{"formula": "triclinic In2Si2S3O3", "sg": "No. 1", "case": "-1% uniaxial strain along [001]", "xc": "hybrid DFT (HSE06)", "lowest optical phonon at the zone centre (negative if imaginary) [cm⁻¹]": 58.71}
{"formula": "hexagonal Be2K2PAs", "sg": "No. 187", "xc": "PET-OMat-S (machine-learned potential)", "lowest optical phonon at the zone centre (negative if imaginary) [cm⁻¹]": 68.49}
{"formula": "tetragonal AlIr2Mo", "sg": "No. 123", "xc": "SCAN", "calculated band gap [eV]": 0.00}
{"formula": "rhombohedral Zn5S3SeTe", "sg": "No. 160", "xc": "AM05+U", "calculated band gap [eV]": 0.55}
{"formula": "monoclinic Si6CGe5", "sg": "No. 5", "xc": "MS2", "remark": "doubtful: it includes the strain energy of another functional's geometry", "formation energy [eV/atom]": 0.13}
{"formula": "orthorhombic ZnHg3CdTe5", "sg": "No. 44", "case": "at 2 GPa", "xc": "DFT (r2SCAN)", "calculated smallest direct gap [eV]": 0.295}
{"formula": "orthorhombic TaSi", "sg": "No. 62", "xc": "LDA (VWN)", "density of states within about 0.2 eV of the Fermi level [states/eV per atom]": 0.538}
{"formula": "Mo5S2Se6Te2", "sg": "P3m1", "xc": "r2SCAN+rVV10", "formation energy [eV/atom]": -0.47}
{"formula": "rhombohedral WNbTa2O6", "sg": "No. 146", "xc": "PET-OMAD-S (machine-learned potential)", "remark": "without LO-TO splitting", "highest zone-center phonon [cm-1]": 639}
{"formula": "CsSrH2F", "sg": "P4/mmm", "case": "at 1.5 GPa", "xc": "r2SCAN+D3(BJ)-ATM", "static dielectric constant": 12.5}
{"formula": "monoclinic CuYSe2", "sg": "No. 10", "xc": "PET-OMat-S (machine-learned potential)", "lowest optical phonon at the zone centre (negative if imaginary) [cm⁻¹]": 70.71, "mean lattice thermal conductivity at 300 K [W/(m K)]": 2.042, "mean lattice thermal conductivity at 300 K with a single isotope of each element [W/(m K)]": 2.051}
{"formula": "monoclinic Ge2SnTeS3", "sg": "No. 8", "xc": "hybrid DFT (HSE06)", "energy of mixing from Ge2SnTe4 and Ge2SnS4 in the C2/m structure [meV/atom]": 19.56}